Simulation summary

[DD-RSH-CAM] 2H-MoTe2 [P63/mmc], P on Mo's site: distance from the P atom to its nearest neighbour, Te (charge -2) = 2.63 Å, displacement of the P atom from the lattice site (charge -2) = 1.00 Å